Simulation summary

K2WCl6 (space group Fm-3m), -0.5% biaxial strain in the (001) plane by r2SCAN -> N(E) within ~0.2 eV of EF 1.144 states/eV per atom, E_strain 0.168 meV atom⁻¹, average of the two in-plane principal stresses (tension taken as positive) -0.132 GPa
BaZrP2O8 (space group P-3m1) by PBEsol -> cell volume per atom 15.1 Å³ per atom
LiNiH2 (space group P4/mmm), 10 GPa by r2SCAN -> N(E) within ~0.2 eV of EF 0.161 states/eV per atom, mean magnitude of the group velocity on the Fermi surface 7.590 10⁵ m/s
InSc2GaN4 (space group I-4m2) by PBE -> cell volume per atom 11.5 Å³ per atom
ZnS (space group P3m1), -3.6% uniaxial strain along [0001] by PBEsol -> cell length a 3.823 Å, lattice parameter c 29.83 Å, ρ 4.284 g cm⁻³, avg. NN distance rNN 2.293 Å, min. Zn–1NN distance 2.291 Å, first-shell Zn bond distance (max.) 2.315 Å [observed: unstrained ZnS (α, P63mc): density 3.98 g/cm³ (300 K)]
PbSi9 (space group I-4m2) by MACE-MPA-0 (machine-learned potential) -> Hill shear modulus 32.80 GPa, Young's modulus E in the Hill approximation 85.63 GPa, C11 128.8 GPa, C12 31.69 GPa, C13 57.79 GPa, C33 107.5 GPa
Ti2TaCo6Al3 (space group Pmm2) by EAM (force field) -> K0 144 GPa
Ag2PtGa (space group F-43m) by LDA -> formation energy -0.16 eV atom⁻¹
NaIF2 (space group R-3m) by PBE+D3(BJ) -> formation energy -1.75 eV atom⁻¹
MnCrGe2 (space group Fm-3m) by LDA -> magnetization M 0.60 μ_B/atom
rhombohedral aluminum carbide, +1.5% (0001) biaxial strain by PBE -> cell length a 3.404 Å, lattice parameter c 25.01 Å, ρ 2.857 g cm⁻³, avg. NN distance rNN 1.985 Å, min. Al–1NN distance 1.927 Å, first-shell Al bond distance (max.) 2.164 Å [observed: unstrained Al4C3 (D71, R-3m): a = 3.339, c = 24.996 Å; unstrained Al4C3 (R-3m): density 3 g/cm³ (X-ray density, X-ray diffraction)]
NaCl-type chromium monocarbide by LDA -> N(E) within ~0.2 eV of EF 1.012 states/eV per atom, mean magnitude of the group velocity on the Fermi surface 3.294 10⁵ m/s